| crystal | case | theory | remark | isotropic ¹³C hyperfine coupling constant [MHz] | dipolar part of the ¹³C hyperfine interaction, (A∥ − A_iso)/2 [MHz] | Voronoi spin population of the atom [electrons] |
|---|---|---|---|---|---|---|
| 4H-SiC | interstitial fluorine complexed with a silicon antisite on the carbon site, 4H polytype, charge 0, spin 1/2, on the hexagonal site of C, about Cs symmetry, nucleus: C with 4 Si at 1.85 to 1.91 Å, 3.19 Å from the atom with the most spin, mean of 2 alike | DD-PBE0 on HSE06 geometries | this charge is never the stable one | 7.23 | 4.70 | 0.040 |
| diamond (C) | substitutional gold impurity, charge 0, spin 3/2, about Td symmetry, nucleus: C with 4 C at 1.49 to 1.56 Å, 2.59 Å from the atom with the most spin, mean of 12 alike | DD-PBE0 on HSE06 geometries | - | -3.56 | 0.55 | 0.011 |